{"formula": "electron-attachment-induced OH loss from gas-phase FeO(OH) giving FeO⁻", "xc": "CCSD(T)//ωB97X-D3(BJ)", "remark": "not checked against measurements; some of this molecule's thresholds have a large triples correction; a ground state's spin is unsure", "thermochemical reaction threshold ΔE(0 K) [eV]": 2.61}
{"formula": "SiH2Br(ads) → SiH2(ads) + Br(ads) on hexagonal MoSi2(10-11) (Si termination)", "xc": "harmonic transition-state theory on RPBE//rev-vdW-DF2", "log10(k1/s⁻¹), forward step, T = 200 °C": 11.6, "log10(k1/s⁻¹), forward step, T = 300 °C": 11.8, "log10(k1/s⁻¹), forward step, T = 400 °C": 11.9}
{"formula": "SF6 on the bare titanium (0001) surface", "case": "coverage 0.84 per nm², intact", "xc": "r2SCAN+rVV10", "remark": "the slab's magnetism is unchecked; the slab's magnetism is probably much exaggerated; at best metastable, as a reacted form is lower in r2SCAN+rVV10", "min. nonbonded d(F···Ti), F in adsorbate, Ti in surface [Å]": 3.32, "maximum adsorption-induced S–F bond length change [Å]": 0.010}
{"formula": "Zn_Cu in CuAl2(001) (θ phase, Al-terminated, site depth 3.5 Å)", "xc": "r2SCAN+rVV10 on rescaled rev-vdW-DF2 geometries", "remark": "the same calculation in rev-vdW-DF2 missed its lab check on pure metals", "reaction energy ΔE for host + Zn(s) → Zn-substituted host + Cu(s) [eV]": 0.68}
{"formula": "Sc-doped layered hexagonal GaN (16.7% of cation sites, layers held flat)", "case": "clamped to the wurtzite phase's (0001) plane at -3% biaxial strain, one quasi-random Ga40Sc8N48 cell", "xc": "HSE06 on r2SCAN+rVV10 geometries", "remark": "not checked against measurements", "highest occupied eigenvalue with the wurtzite film's set to zero (anion alignment) [eV]": 0.38, "conduction-band minimum (CBM) position vs. that of the WZ film, with energies lined up at the anions [eV]": -0.64}
{"formula": "gas-phase EI fragmentation pathway FeCl(CO)2 + e⁻ → Fe(CO)2 + Cl⁺ + 2e⁻", "xc": "B2GP-PLYP-D3(BJ)//ωB97X-D3(BJ)", "remark": "not checked against measurements; the double hybrid and the other functionals disagree; a ground state's spin is unsure; spin-contaminated", "thermochemical reaction threshold ΔE(0 K) [eV]": 16.33}
{"formula": "gaseous GeCl3(SMe)⁻", "case": "doublet, anion of: trichloro(methanethiolato)germane", "xc": "ωB97X-D3(BJ)", "highest Cl Hirshfeld spin population": 0.21, "Hirshfeld spin population on the methanethiolato ligand": 0.08}
{"formula": "amorphous indium gallium zinc oxide with an atomic ratio of In:Ga:Zn = 4:2:3", "case": "In atom (bonded to 5 O; 3.40 Å from the defect) at interstitial H (charge -1; as a hydroxyl; nearest metals Ga at 2.2 Å, Zn at 2.2 Å, Ga at 2.5 Å, Zn at 2.6 Å and In at 3.1 Å)", "xc": "r2SCAN meta-GGA", "remark": "such values missed their lab check, which had only other elements; a learned potential made the glass; metals trap two of the electrons, and in HSE06 such forms are almost never as stable as charge +1; includes a lasting rearrangement of the glass", "C_Q (e²qQ/h) of ¹¹⁵In [MHz]": -295, "asymmetry ηQ of the quadrupole coupling tensor": 0.77}
{"formula": "aqueous reaction PH(O)(OCH2CH3)-OCH2CH3 + OH⁻ (P–O bond scission)", "case": "3 further explicit waters, etchant at 1 mol/L, associative path", "xc": "ωB97M-V/SMD//B3LYP-D4", "remark": "this method missed its lab check", "ΔE‡_elec(gas) contribution to ΔG‡ (25 °C) [kJ/mol]": -55.1, "continuum solvation component of the Gibbs free energy barrier at 25 °C [kJ/mol]": 53.6, "ZPE part of the Gibbs barrier (25 °C) [kJ/mol]": 11.7, "thermal correction to ΔH‡ at 25 °C (ZPE not included) [kJ/mol]": -1.6, "−TΔS contribution to ΔG‡ at 25 °C [kJ/mol]": 57.9}
{"formula": "pre-reactive complex for gas-phase ligand exchange between MoO2F2 and AlI3 to form MoO2FI and AlFI2", "case": "singlet", "xc": "ωB97X-D3(BJ)", "r(Mo–F) of the scissile bond [Å]": 1.85, "Mayer bond index of the Mo-F bond that the reaction cleaves": 0.86, "r(Al–I) of the scissile bond [Å]": 2.61, "Mayer bond index of the Al-I bond that the reaction cleaves": 0.60, "Mo–I distance (bond formed in the reaction) [Å]": 2.83, "Mo-I MBO (bond formed on reaction)": 0.82}
{"formula": "t-phase Hf0.5Zr0.5O2 (P42/nmc) with 6.25% Ca (cation-site basis) and 3.12% compensating O vacancies (O-site basis)", "case": "clamped to the polar phase's (001) plane at +2% biaxial strain, in its own lowest orientation, one quasi-random Hf15Zr15Ca2O62 cell", "xc": "DFT-LDA", "remark": "not checked against measurements; the tetragonal cell is distorted, and is tetragonal only on average", "average high-frequency dielectric constant ε∞": 5.17}
{"formula": "a 3-atom Co cluster on bare ZrN(100)", "case": "lowest form found, unreacted with the surface", "xc": "RPBE", "remark": "the same calculation in r2SCAN+rVV10 missed its lab check; its magnetic state differs between methods", "energy per atom to break the cluster up completely into isolated adatoms on the surface [eV]": 0.47, "detachment energy of one atom to an isolated adatom [eV]": 0.58, "ΔE per atom relative to bulk metal [eV]": 1.41, "cohesive energy per atom of the adsorbed cluster, including its bonding to the surface, vs. free atoms (positive = bound) [eV]": 2.94}
{"formula": "the gas-phase reaction GeCl3(OiPr) → GeCl3(OH) + propene", "xc": "ωB97M(2)//PBE0-D3(BJ)", "remark": "not checked against measurements", "one-step enthalpic barrier at 298 K [kJ/mol]": 225.2}
{"formula": "beta-Si3N4", "sg": "P6_3/m, hexagonal", "case": "H at the N position, 2c (on the threefold axis) N site, neutral, H relaxed off the site, 1e20 defects/cm³", "xc": "r2SCAN + T-matrix and Boltzmann transport", "remark": "this method missed its lab check; this method makes the pure crystal's conductivity far too high; rough, as an atom is too loosely held to be harmonic", "lattice thermal conductivity perpendicular to the c axis at 300 K [W/m·K]": 55.2, "κph(300 K) along c [W/m·K]": 117}
{"formula": "S at the Mo(110)/TiN(111) coincidence interface with N-terminated TiN", "case": "one solute atom per 0.98 nm², matched at 14:13 surface cells, rotated by 0.8°, TiN strained by 0.2% and -2.7%", "xc": "GGA-PBEsol", "remark": "not checked against measurements; an idealized interface, with no sites tried inside the TiN", "solute binding energy at the most stable site relative to a substitutional site in bulk Mo, negative if bound [eV]": -0.33}
{"formula": "near-interface N dangling bond back-bonded to three Ga atoms in HfO2/GaN(0001)", "case": "1.2 Å into the GaN from interface 2, the N face, (000-1), of GaN against HfO2", "xc": "HSE06 hybrid DFT", "remark": "one site in one model; this method missed its lab check", "14N isotropic hyperfine interaction at the main spin-bearing atom, charge state 0 [MHz]": 31.7}